We ran TASK on near-interfacial O_i defect in an a-Al2O3/a-SiO2 stack (0.9 Å inside a-Al2O3 from interface 2, Al coordination number 4 (q = +2) and 4 (q = -2)) (remark: one site in one model; a metastable level in HSE06; the glass itself may hold the carrier; the defect moves or rebonds away from this site; a charge may be bound only by the small cell; the same calculation in HSE06 missed its lab check) and found that its defect level (0/-1) above EV of a-Al2O3 is 0.54 eV and its defect level (-1/-2) above EV of a-Al2O3 is 0.41 eV.

We ran r2SCAN on r2SCAN+rVV10 geometries on an F atom (bonded to Mo; F-Mo 1.83 Å; one of 2 alike) of intact adsorbed MoF6 on hydroxylated β-Ga2O3(010), with 5.8 terminal OH and 5.8 bridging OH per nm² (coverage 0.73 per nm²) (remark: at best metastable, as a reacted form is lower; a bond of the surface opens) and found that its ground-state partial charge on F from Bader analysis is -0.53 e and its full span of initial-state F 1s XPS shifts within the set of like atoms (highest − lowest) is 0.19 eV.

We ran HISS on an O vacancy paired with an O vacancy in low quartz (SiO2) (total magnetic moment 0 μB for q = 0 and 1 μB for q = -1, metastable configuration at q = 0) (remark: such values missed their lab check) and found that its vertical optical transition energy for electron ionization at q = -1 is 2.65 eV and its vertical transition energy for radiative hole capture, initial charge state -1 is 6.32 eV.

When gaseous 2-C5F8 (name: octafluoro-2-pentyne) is calculated with G0W0@ωB97X-D3(BJ)//ωB97X-D3(BJ) (remark: not checked against measurements), the vertical ionization energy from occupied level 14 (counted from the HOMO, degenerate levels as one) is 24.7 eV, the vertical ionization energy from occupied level 15 (counted from the HOMO, degenerate levels as one) is 26.2 eV, the vertical ionization energy from occupied level 16 (counted from the HOMO, degenerate levels as one) is 27.2 eV, the vertical ionization energy from occupied level 17 (counted from the HOMO, degenerate levels as one) is 39.0 eV and the vertical ionization energy from occupied level 18 (counted from the HOMO, degenerate levels as one) is 40.4 eV.